6-layer WS2 stack with AbA CaC AbA BcB AbA BcB stacking, sites lettered from the bottom, anions in capitals
functional: optB86b-vdW
remark: not checked against measurements; this method probably binds layers somewhat too strongly
per-interface interlayer cohesive energy: 25.13 meV/Å²